Calculated properties

An isolated sheet of Cr$_2$PbGeI$_2$ was studied in DFT (PBEsol), where its net moment equals 1.36 μB per atom. Within PBE+U, Na$_3$CuVO$_4$ (space group No. 63) is found to have a net moment of 0.00 μB per atom. Within r2SCAN meta-GGA, Ti2CoCu (space group P4/mmm) (+1% biaxial strain in the (100) plane) is found to have a net moment of 0.01 μB per atom. Within DFT (PBEsol), CoPd$_3$B$_2$ (space group No. 42) (fixed CoNi$_3$B$_2$ cell) is found to have a net moment of 0.00 μB per atom. NdS (neodymium monosulfide) (space group No. 225) (uniaxial [001] strain of -2.4%) was studied in DFT (PBEsol), where its net moment equals 1.87 μB per atom. Ni$_3$Fe (space group No. 166) (+3% isotropic strain within the (0001) plane) was studied in PW91, where its net moment equals 1.14 μB per atom. When unstrained Ni3Fe (Cu3Au type, Pm-3m) is measured, the saturation moment per atom is 1.2 μB (ordered, approximate). BiFeO$_3$ (bismuth ferrite) (space group No. 12) was studied in DFT (PBE) (remark: not the ground state), where its net moment equals 0.64 μB per atom. Measurements on BiFeO3 (perovskite) find a saturation moment per atom of 0.01 μB (in a saturating field, 5 K, weak ferromagnetism of canted antiferromagnet, epitaxial film, SQUID magnetometry). Within DFT (PBE), NiPd (space group R-3m) is found to have a net moment of 0.52 μB per atom. Within r2SCAN meta-GGA, NbCoCu (space group No. 74) (uniaxial [001] strain of -1.2%) is found to have a net moment of 0.75 μB per atom. Within LAK, VCuI2F (space group P2/m) is found to have a net moment of 0.60 μB per atom. Within vdW-DF-cx, Mn4SeTe3 (space group Pmm2) is found to have a net moment of 0.00 μB per atom. Within LAK, CoPtNi$_2$ (space group No. 10) is found to have a net moment of 0.97 μB per atom. Within DFT (PBEsol), Fe2IrPd3Ni2 (space group Pmmm) is found to have a net moment of 1.13 μB per atom. CrSeTe (space group No. 156) was studied in r2SCAN meta-GGA, where its net moment equals 0.82 μB per atom. BaCoF4 (space group Cmc21) (-0.5% biaxial strain in the (001) plane) was studied in DFT (PBEsol), where its net moment equals 0.50 μB per atom. FeCoB2 (space group I-4m2) was studied in DFT-LDA, where its net moment equals 0.37 μB per atom.